compound; system; theory; remark; result
an isolated pair of neutral B and Sn atoms; lowest electronic state found, head-on collision, by centre-of-mass energy; scalar-relativistic PBE0; not checked against measurements; "minimum internuclear distance at a collision energy of 1000 eV 0.3989 Å; minimum internuclear distance at a collision energy of 3000 eV 0.2527 Å"
an isolated pair of neutral P and Ir atoms; lowest electronic state found, head-on collision, by centre-of-mass energy; scalar-relativistic ωB97M-V; not checked against measurements; "minimum internuclear distance at a collision energy of 1000 eV 0.580 Å; minimum internuclear distance at a collision energy of 3000 eV 0.4082 Å"
single gas-phase pair of neutral Co and Te atoms; lowest-lying state found, central collision (b = 0), energy in the centre-of-mass frame; scalar-relativistic r2SCAN; not checked against measurements; "minimum internuclear distance at a collision energy of 300 eV 0.863 Å; minimum internuclear distance at a collision energy of 1000 eV 0.621 Å; minimum internuclear distance at a collision energy of 3000 eV 0.4478 Å"
single gas-phase pair of neutral Se and Pb atoms; lowest-lying state found, central collision (b = 0), energy in the centre-of-mass frame; scalar-relativistic r2SCAN; not checked against measurements; "minimum internuclear distance at a collision energy of 300 eV 0.953 Å; minimum internuclear distance at a collision energy of 1000 eV 0.707 Å; minimum internuclear distance at a collision energy of 3000 eV 0.516 Å"
single gas-phase pair of neutral Mo and Au atoms; lowest-lying state found, central collision (b = 0), energy in the centre-of-mass frame; scalar-relativistic ωB97M-V; not checked against measurements; "minimum internuclear distance at a collision energy of 1 eV 2.023 Å; minimum internuclear distance at a collision energy of 3 eV 1.916 Å; minimum internuclear distance at a collision energy of 10 eV 1.718 Å; minimum internuclear distance at a collision energy of 30 eV 1.479 Å; minimum internuclear distance at a collision energy of 100 eV 1.205 Å; minimum internuclear distance at a collision energy of 300 eV 0.969 Å"
single gas-phase pair of neutral Mn and Ni atoms; lowest-lying state found, central collision (b = 0), energy in the centre-of-mass frame; scalar-relativistic MP2; "not checked against measurements; less sure, as one determinant describes the pair poorly; far from CCSD(T), as second order isn't enough"; minimum internuclear distance at a collision energy of 10 eV 1.326 Å
single gas-phase pair of neutral Ru and In atoms; lowest-lying state found, central collision (b = 0), energy in the centre-of-mass frame; scalar-relativistic ωB97M-V; not checked against measurements; "minimum internuclear distance at a collision energy of 1 eV 2.014 Å; minimum internuclear distance at a collision energy of 3 eV 1.906 Å; minimum internuclear distance at a collision energy of 10 eV 1.713 Å; minimum internuclear distance at a collision energy of 30 eV 1.483 Å; minimum internuclear distance at a collision energy of 100 eV 1.200 Å; minimum internuclear distance at a collision energy of 300 eV 0.943 Å"
an isolated pair of neutral H and Ti atoms; lowest electronic state found, head-on collision, by centre-of-mass energy; scalar-relativistic ωB97M-V; not checked against measurements; "minimum internuclear distance at a collision energy of 1 eV 1.169 Å; minimum internuclear distance at a collision energy of 3 eV 1.065 Å; minimum internuclear distance at a collision energy of 10 eV 0.863 Å; minimum internuclear distance at a collision energy of 30 eV 0.646 Å; minimum internuclear distance at a collision energy of 100 eV 0.438 Å; minimum internuclear distance at a collision energy of 300 eV 0.2785 Å"
single gas-phase pair of neutral Ga and Tl atoms; lowest-lying state found, central collision (b = 0), energy in the centre-of-mass frame; scalar-relativistic LDA; "not checked against measurements; lacks spin-orbit coupling, which matters here"; "minimum internuclear distance at a collision energy of 1 eV 1.952 Å; minimum internuclear distance at a collision energy of 3 eV 1.842 Å; minimum internuclear distance at a collision energy of 10 eV 1.644 Å; minimum internuclear distance at a collision energy of 30 eV 1.418 Å; minimum internuclear distance at a collision energy of 100 eV 1.157 Å"
free pair of neutral phosphorus atoms; lowest-lying state found, central collision (b = 0), energy in the centre-of-mass frame; scalar-relativistic MP2; not checked against measurements; "minimum internuclear distance at a collision energy of 1 eV 1.487 Å; minimum internuclear distance at a collision energy of 3 eV 1.441 Å; minimum internuclear distance at a collision energy of 10 eV 1.331 Å; minimum internuclear distance at a collision energy of 30 eV 1.157 Å; minimum internuclear distance at a collision energy of 100 eV 0.878 Å; minimum internuclear distance at a collision energy of 300 eV 0.626 Å"
single gas-phase pair of neutral Sn and Re atoms; lowest-lying state found, central collision (b = 0), energy in the centre-of-mass frame; scalar-relativistic MP2; "not checked against measurements; lacks spin-orbit coupling, which matters here"; "minimum internuclear distance at a collision energy of 1 eV 2.079 Å; minimum internuclear distance at a collision energy of 3 eV 1.971 Å; minimum internuclear distance at a collision energy of 10 eV 1.777 Å; minimum internuclear distance at a collision energy of 30 eV 1.539 Å; minimum internuclear distance at a collision energy of 100 eV 1.250 Å"
single gas-phase pair of neutral Si and Ca atoms; lowest-lying state found, central collision (b = 0), energy in the centre-of-mass frame; scalar-relativistic LDA; not checked against measurements; "minimum internuclear distance at a collision energy of 1000 eV 0.4315 Å; minimum internuclear distance at a collision energy of 3000 eV 0.2725 Å"
single gas-phase pair of neutral Sr and Ru atoms; lowest-lying state found, central collision (b = 0), energy in the centre-of-mass frame; scalar-relativistic PBE0; not checked against measurements; "minimum internuclear distance at a collision energy of 1000 eV 0.660 Å; minimum internuclear distance at a collision energy of 3000 eV 0.4696 Å"
an isolated pair of neutral B and Cd atoms; lowest electronic state found, head-on collision, by centre-of-mass energy; scalar-relativistic MP2; not checked against measurements; "minimum internuclear distance at a collision energy of 1 eV 1.806 Å; minimum internuclear distance at a collision energy of 3 eV 1.611 Å; minimum internuclear distance at a collision energy of 10 eV 1.341 Å; minimum internuclear distance at a collision energy of 30 eV 1.075 Å; minimum internuclear distance at a collision energy of 100 eV 0.812 Å; minimum internuclear distance at a collision energy of 300 eV 0.605 Å"
single gas-phase pair of neutral Ge and Cd atoms; lowest-lying state found, central collision (b = 0), energy in the centre-of-mass frame; scalar-relativistic PBE0; not checked against measurements; "minimum internuclear distance at a collision energy of 1 eV 2.035 Å; minimum internuclear distance at a collision energy of 3 eV 1.878 Å; minimum internuclear distance at a collision energy of 10 eV 1.636 Å; minimum internuclear distance at a collision energy of 30 eV 1.387 Å; minimum internuclear distance at a collision energy of 100 eV 1.119 Å; minimum internuclear distance at a collision energy of 300 eV 0.886 Å"
single gas-phase pair of neutral Na and Te atoms; lowest-lying state found, central collision (b = 0), energy in the centre-of-mass frame; scalar-relativistic CCSD(T); not checked against measurements; "minimum internuclear distance at a collision energy of 1 eV 2.008 Å; minimum internuclear distance at a collision energy of 3 eV 1.855 Å; minimum internuclear distance at a collision energy of 10 eV 1.579 Å; minimum internuclear distance at a collision energy of 30 eV 1.282 Å; minimum internuclear distance at a collision energy of 100 eV 0.996 Å; minimum internuclear distance at a collision energy of 300 eV 0.762 Å"
an isolated pair of neutral V and Tc atoms; lowest electronic state found, head-on collision, by centre-of-mass energy; scalar-relativistic MP2; not checked against measurements; "minimum internuclear distance at a collision energy of 100 eV 0.983 Å; minimum internuclear distance at a collision energy of 300 eV 0.793 Å; minimum internuclear distance at a collision energy of 1000 eV 0.588 Å; minimum internuclear distance at a collision energy of 3000 eV 0.4061 Å"
an isolated pair of neutral In and Os atoms; lowest electronic state found, head-on collision, by centre-of-mass energy; scalar-relativistic MP2; "not checked against measurements; lacks spin-orbit coupling, which matters here"; "minimum internuclear distance at a collision energy of 10 eV 1.755 Å; minimum internuclear distance at a collision energy of 100 eV 1.242 Å"
single gas-phase pair of neutral Co and W atoms; lowest-lying state found, central collision (b = 0), energy in the centre-of-mass frame; scalar-relativistic MP2; "not checked against measurements; lacks spin-orbit coupling, which matters here"; minimum internuclear distance at a collision energy of 100 eV 1.041 Å
an isolated pair of neutral Ru and Rh atoms; lowest electronic state found, head-on collision, by centre-of-mass energy; scalar-relativistic Hartree-Fock; not checked against measurements; "minimum internuclear distance at a collision energy of 3 eV 1.984 Å; minimum internuclear distance at a collision energy of 10 eV 1.665 Å; minimum internuclear distance at a collision energy of 30 eV 1.383 Å; minimum internuclear distance at a collision energy of 100 eV 1.131 Å; minimum internuclear distance at a collision energy of 300 eV 0.913 Å; minimum internuclear distance at a collision energy of 1000 eV 0.691 Å"
single gas-phase pair of neutral Al and Tc atoms; lowest-lying state found, central collision (b = 0), energy in the centre-of-mass frame; scalar-relativistic LDA; not checked against measurements; "minimum internuclear distance at a collision energy of 1000 eV 0.511 Å; minimum internuclear distance at a collision energy of 3000 eV 0.3415 Å"
single gas-phase pair of neutral V and Pd atoms; lowest-lying state found, central collision (b = 0), energy in the centre-of-mass frame; scalar-relativistic Hartree-Fock; not checked against measurements; "minimum internuclear distance at a collision energy of 3 eV 1.819 Å; minimum internuclear distance at a collision energy of 10 eV 1.556 Å; minimum internuclear distance at a collision energy of 30 eV 1.295 Å; minimum internuclear distance at a collision energy of 100 eV 1.033 Å; minimum internuclear distance at a collision energy of 300 eV 0.809 Å; minimum internuclear distance at a collision energy of 1000 eV 0.599 Å"
single gas-phase pair of neutral H and Rb atoms; lowest-lying state found, central collision (b = 0), energy in the centre-of-mass frame; scalar-relativistic r2SCAN; not checked against measurements; "minimum internuclear distance at a collision energy of 1000 eV 0.1751 Å; minimum internuclear distance at a collision energy of 3000 eV 0.0918 Å"
single gas-phase pair of neutral Li and Os atoms; lowest-lying state found, central collision (b = 0), energy in the centre-of-mass frame; scalar-relativistic CCSD(T); "not checked against measurements; lacks spin-orbit coupling, which matters here"; "minimum internuclear distance at a collision energy of 1 eV 1.618 Å; minimum internuclear distance at a collision energy of 3 eV 1.468 Å; minimum internuclear distance at a collision energy of 10 eV 1.218 Å; minimum internuclear distance at a collision energy of 30 eV 0.980 Å; minimum internuclear distance at a collision energy of 100 eV 0.738 Å"
single gas-phase pair of neutral Cl and Rb atoms; lowest-lying state found, central collision (b = 0), energy in the centre-of-mass frame; scalar-relativistic Hartree-Fock; not checked against measurements; "minimum internuclear distance at a collision energy of 1 eV 2.047 Å; minimum internuclear distance at a collision energy of 3 eV 1.949 Å; minimum internuclear distance at a collision energy of 10 eV 1.727 Å; minimum internuclear distance at a collision energy of 30 eV 1.411 Å; minimum internuclear distance at a collision energy of 100 eV 1.074 Å; minimum internuclear distance at a collision energy of 300 eV 0.793 Å"
an isolated pair of neutral Zr and Bi atoms; lowest electronic state found, head-on collision, by centre-of-mass energy; scalar-relativistic PBE0; not checked against measurements; "minimum internuclear distance at a collision energy of 300 eV 0.999 Å; minimum internuclear distance at a collision energy of 1000 eV 0.744 Å; minimum internuclear distance at a collision energy of 3000 eV 0.540 Å"
an isolated pair of neutral Zr and Au atoms; lowest electronic state found, head-on collision, by centre-of-mass energy; scalar-relativistic MP2; not checked against measurements; "minimum internuclear distance at a collision energy of 1 eV 1.933 Å; minimum internuclear distance at a collision energy of 3 eV 1.848 Å; minimum internuclear distance at a collision energy of 10 eV 1.675 Å; minimum internuclear distance at a collision energy of 30 eV 1.460 Å; minimum internuclear distance at a collision energy of 100 eV 1.198 Å; minimum internuclear distance at a collision energy of 300 eV 0.965 Å"
single gas-phase pair of neutral Na and Xe atoms; lowest-lying state found, central collision (b = 0), energy in the centre-of-mass frame; scalar-relativistic PBE0; not checked against measurements; minimum internuclear distance at a collision energy of 1000 eV 0.524 Å
single gas-phase pair of neutral Zn and Pt atoms; lowest-lying state found, central collision (b = 0), energy in the centre-of-mass frame; scalar-relativistic Hartree-Fock; "not checked against measurements; lacks spin-orbit coupling, which matters here"; "minimum internuclear distance at a collision energy of 1 eV 2.033 Å; minimum internuclear distance at a collision energy of 3 eV 1.874 Å; minimum internuclear distance at a collision energy of 10 eV 1.635 Å; minimum internuclear distance at a collision energy of 30 eV 1.402 Å; minimum internuclear distance at a collision energy of 100 eV 1.128 Å"
single gas-phase pair of neutral Cd and La atoms; lowest-lying state found, central collision (b = 0), energy in the centre-of-mass frame; scalar-relativistic PBE0; not checked against measurements; "minimum internuclear distance at a collision energy of 1000 eV 0.731 Å; minimum internuclear distance at a collision energy of 3000 eV 0.529 Å"
single gas-phase pair of neutral Cr and Hg atoms; lowest-lying state found, central collision (b = 0), energy in the centre-of-mass frame; scalar-relativistic PBE0; not checked against measurements; "minimum internuclear distance at a collision energy of 1 eV 2.216 Å; minimum internuclear distance at a collision energy of 3 eV 2.003 Å; minimum internuclear distance at a collision energy of 10 eV 1.722 Å; minimum internuclear distance at a collision energy of 30 eV 1.439 Å; minimum internuclear distance at a collision energy of 100 eV 1.128 Å; minimum internuclear distance at a collision energy of 300 eV 0.878 Å"
an isolated pair of neutral Na and Mo atoms; lowest electronic state found, head-on collision, by centre-of-mass energy; scalar-relativistic CCSD(T); "not checked against measurements; less sure, as one determinant describes the pair poorly"; "minimum internuclear distance at a collision energy of 1 eV 2.095 Å; minimum internuclear distance at a collision energy of 3 eV 1.870 Å"